With r2SCAN+rVV10, we obtain for Pm-3m SrMg(110) on Cmcm NbB(010) a work of separation of 2.19 J/m², a shortest distance across of 2.73 Å and a contact potential of -1.11 eV.
With r2SCAN+rVV10 with HSE06 band edges, we obtain for MoSeTe on PtSeTe an electron barrier from the lower sheet into the upper of 0.210 eV.
With r2SCAN+rVV10 with HSE06 band edges, we obtain for Al<sub>2</sub>O<sub>3</sub>(100) (C2/m)/HfSe<sub>3</sub>(001) (P2<sub>1</sub>/m) a valence offset (film less substrate) of -2.17 eV and a conduction offset (film less substrate) of 3.65 eV.
Calculations on a HfS<sub>2</sub>/WSTe van der Waals heterostructure with r2SCAN+rVV10 (remark: unreliable, as it has next to no gap) yield a binding energy of 16.8 meV/Å², a spacing of 3.62 Å and an interface dipole of 0.638 eV.